First-principles data

r2SCAN meta-GGA run on Ca₁₀Sn₆F [I-42m] finished: mean imaginary dielectric constant ε₂ due to interband transitions at wavelengths of 800 to 2500 nm = 6.0